According to HSE, Au$_{Mg}$ in magnesium acetylide (P4$_2$/mnm) (1 in 16) has a lattice constant a of 3.925 angstrom, a c of 4.973 angstrom, an average distance from the dopant site to its 2 nearest neighbors of 2.042 angstrom and a volume change per atom of 0.371 %.
At the r²SCAN level, Pb$_{Bi}$ (site 2 of 3) in La$_2$RhBi$_4$ (P$\bar{4}$m2) (1 in 16) shows a lattice constant a of 4.647 angstrom, a c of 9.932 angstrom, an average distance from the dopant site to its 8 nearest neighbors of 3.430 angstrom and a volume change per atom of -0.086 %.
At the HSE level, Te$_{Br}$ (site 1 of 2) in KSr$_2$InBr$_6$ (R3) (1 in 18) shows a lattice constant a of 8.128 angstrom, a c of 20.95 angstrom, an average distance from the dopant site to its 4 nearest neighbors of 3.228 angstrom and a volume change per atom of 0.215 %.
According to r²SCAN, Ta$_{Mo}$ in AlB2-type molybdenum diboride (1 in 8) has a lattice constant a of 3.027 angstrom, a c of 3.331 angstrom, an average distance from the dopant site to its 12 nearest neighbors of 2.419 angstrom and a volume change per atom of 0.627 %.